Simulation summary

compound	symmetry	system	method	remark	result
Si(111)–SiO2 interface model 2	-	Si atom (bonded to 1 H at 1.49 Å and 3 Si at 2.35 to 2.36 Å; 1.6 Å into the Si from the interface) in a stack	PBEsol ΔSCF on HSE06 geometries	atoms' shifts narrowly missed their lab check; one small model of the interface; the frozen core made Si's shifts 12% too large in test molecules	Si 2p core-level shift with respect to the mean binding energy in the silicon interior 0.07 eV; Si 2p binding energy shift without final-state screening, measured from the average line inside the silicon -0.18 eV; final-state screening component of the Si 2p XPS shift from the mean line in the bulk-like region of the Si 0.25 eV
model of the nitrided SiO2–4H-SiC(11-20) interface	-	Si atom (bonded to 1 N at 1.88 Å and 2 C at 2.03 to 2.05 Å; 0.0 Å from the defect's centre; 0.4 Å into the 4H-SiC from the interface) at a Si dangling bond (backed by two C and one N) (charge -1; 0.4 Å into the 4H-SiC from the interface) in a stack	r2SCAN ΔSCF on HSE06 geometries	atoms' shifts narrowly missed their lab check; one small model of the interface; the frozen core made Si's shifts 12% too large in test molecules	Si 2p core-level shift (CLS) referenced to the average binding energy inside the 4H-SiC with the defect absent -1.67 eV
diamond cubic Si	Fd-3m	N on Si's site next to Pt on Si's site, charge +1, atom: Si with 1 N at 1.90 Å and 3 Si at 2.38 to 2.42 Å, 1.9 Å from the defect	PBEsol ΔSCF on r2SCAN geometries	such values missed their lab check; one k-point can split like atoms by about 0.3 eV; the frozen core may make Si's shifts 10 to 20% too large	Si 2p core-electron binding energy shift (ΔCEBE) relative to the pristine lattice 1.16 eV